DFT results

When Mn on Sb's site in stibnite Sb2S3 [Pnma] (on the 4c site with 5 S neighbours at a mean 2.70 Å) is calculated with HSE06 (remark: this charge state isn't settled), the nearest-neighbour Mn–S distance, charge state 0 is 2.40 Å, the off-center displacement of Mn (charge state 0) is 0.45 Å, the nearest-neighbour Mn–S distance, charge state -1 is 2.45 Å, the off-center displacement of Mn (charge state -1) is 0.35 Å, the nearest-neighbour Mn–S distance, charge state -3 is 2.44 Å and the off-center displacement of Mn (charge state -3) is 0.07 Å.